r²SCAN predicts that Co2PdP (Cmcm) has a states at the Fermi level of 0.46 per eV per atom.